Computed values

* BiIn7Sb2Te6 (space group P3m1): HSE06 E$_{form}$ -0.35 eV per atom
* monoclinic In$_8$Sn$_2$O$_{15}$ (space group C2/c): r2SCAN E$_{form}$ -1.73 eV per atom
* β-NaFeO2-type lithium thioindate: r2SCAN E$_{form}$ -1.14 eV per atom
* orthorhombic Cs$_2$CuTaSe$_4$ (space group Fddd): r2SCAN E$_{form}$ -1.18 eV per atom
* rhombohedral Sb$_2$Se$_2$S (space group R3m): r2SCAN+rVV10 E$_{form}$ -0.25 eV per atom
* TiNb2 (space group P-3m1): r2SCAN+rVV10 E$_{form}$ 0.02 eV per atom
* hexagonal AcIn$_3$ (space group P6$_3$/mmc): r2SCAN+rVV10 E$_{form}$ -0.57 eV per atom
* orthorhombic NaSbTeO$_6$ (space group Pnn2): r2SCAN+rVV10 E$_{form}$ -1.45 eV per atom
* TiTaB2 (space group I41md): r2SCAN E$_{form}$ -0.89 eV per atom
* tetragonal calcium hydride bromide (space group P4/nmm): r2SCAN+rVV10 E$_{form}$ -1.55 eV per atom
* Be2TeSe (space group Pna21): r2SCAN+rVV10 E$_{form}$ -0.67 eV per atom
* tetragonal RbAuAl$_2$Te$_4$ (space group I4$_1$/acd): r2SCAN E$_{form}$ -0.59 eV per atom